First-principles data

Formula & Space group & Case & Theory & Remark & Result \\
\hline
hexagonal KLiS & #194 & - & r²SCAN & - & lattice thermal conductivity along the most conductive direction at 300 K (BTE, r2SCAN) 4.41 W/(m·K) \\
rhombohedral CdAl4As4S & #160 & - & r²SCAN & - & lattice thermal conductivity along the most conductive direction at 300 K (BTE, r2SCAN) 25.65 W/(m·K) \\
ScAlO3 perovskite & Pnma & - & r²SCAN & - & lattice thermal conductivity along the most conductive direction at 300 K (BTE, r2SCAN) 13.12 W/(m·K); r2SCAN isotope effect P = (κ_pure − κ_nat)/κ_nat on the lattice thermal conductivity at 300 K 0.27 % \\
rhombohedral La3BiS6 & #148 & - & r²SCAN & - & lattice thermal conductivity along the most conductive direction at 300 K (BTE, r2SCAN) 2.69 W/(m·K) \\
rhombohedral Mg3Al2Se6 & #146 & - & r²SCAN+rVV10 & - & lattice thermal conductivity along the most conductive direction at 300 K (BTE, r2SCAN) 4.66 W/(m·K) \\
monoclinic CaGd2Te4 & #12 & temperature: 300 & r²SCAN+rVV10 & without scattering by spins & lattice thermal conductivity along the most conductive direction at 300 K (BTE, r2SCAN) 4.02 W/(m·K); mean κ_lat at 300 K with no phonon–isotope scattering (r2SCAN phonon BTE) 2.91 W/(m·K); lattice contribution to the thermal conductivity along a at 300 K (Boltzmann transport, r2SCAN functional) 1.97 W/(m·K); phonon thermal conductivity along b at 300 K from r²SCAN Boltzmann transport calculations 4.02 W/(m·K); lattice thermal conductivity along [001] at 300 K obtained by solving the BTE with r2SCAN force constants 2.53 W/(m·K) \\
monoclinic BeP2 & #15 & - & r²SCAN & - & lattice thermal conductivity along the most conductive direction at 300 K (BTE, r2SCAN) 90.98 W/(m·K) \\
orthorhombic CdGeN2 & #33 & - & r²SCAN+rVV10 & - & lattice thermal conductivity along the most conductive direction at 300 K (BTE, r2SCAN) 28.87 W/(m·K) \\
tetragonal Li2SrSiTe4 & #121 & - & r²SCAN & - & lattice thermal conductivity along the most conductive direction at 300 K (BTE, r2SCAN) 1.44 W/(m·K) \\
orthorhombic Na2SnS3 & #36 & - & r²SCAN & - & lattice thermal conductivity along the most conductive direction at 300 K (BTE, r2SCAN) 1.32 W/(m·K) \\
trigonal ordered Mg0.5Cd0.5Se0.5S0.5 & #156 & - & r²SCAN & - & lattice thermal conductivity along the most conductive direction at 300 K (BTE, r2SCAN) 10.69 W/(m·K) \\
monoclinic BaCa5O6 & #12 & - & r²SCAN & - & lattice thermal conductivity along the most conductive direction at 300 K (BTE, r2SCAN) 3.33 W/(m·K) \\